First-principles data

Crystal	System	Method	Remark	Result
OH/H-terminated Ge(100)-(2×1) (one of each per dimer, all OH on the same side of the dimer row)	band of the Hf-Cl stretch of Cl bonded to Hf (the higher in wavenumber of 2 such; one mode per cell) at the reacting site after the step O-H* + HfCl4 → O-HfCl3* + HCl, computational cell 1.3 nm² in area	rev-vdW-DF2	the product may have lower forms	mean length of the stretching bonds 2.341 Å
Si(111):H with one H on every atop site	band of the antisymmetric Hf-Cl stretch of Cl bonded to Hf (2 modes per cell) at the reacting site after the step Si-H* + HfCl4 → Si-HfCl3* + HCl, computational cell 1.2 nm² in area	rev-vdW-DF2	the product may have lower forms	mean length of the stretching bonds 2.307 Å
hydroxylated monoclinic HfO$_2$($\bar{1}$11) slab carrying 2.3 bridging and 2.3 terminal OH groups per square nanometer	band of the antisymmetric Hf-O stretch of O bonded to two Hf (mixed with the antisymmetric Hf-O stretch of O bonded to three Hf; one mode per cell) at the reacting site after the step O-H* + O-HfCl3* → (O)2HfCl2* + HCl (earlier: HfCl4 binds at O-H and loses Cl as HCl), computational cell 1.3 nm² in area	r2SCAN+rVV10	the product may have lower forms	mean length of the stretching bonds 1.897 Å; Cartesian force constant between the bond's two atoms (along the bond) 25.2 eV/Å²; share of the named motion in the band 57 %
α-cristobalite SiO$_2$(101) slab bearing 4.9 single silanols (≡Si-OH) per square nanometer of surface	band of the Si-H stretch of SiH3 bonded to O (the higher in wavenumber of 2 such; 2 modes per cell) at the reacting site before the step O-SiH3* + H2O → O-SiH2(OH)* + H2 (earlier: SiH3(NiPr2) binds at O-H and loses NiPr2 as HNiPr2), computational cell 1.6 nm² in area	r2SCAN+rVV10	-	mean length of the stretching bonds 1.479 Å; Cartesian force constant between the bond's two atoms (along the bond) 17.0 eV/Å²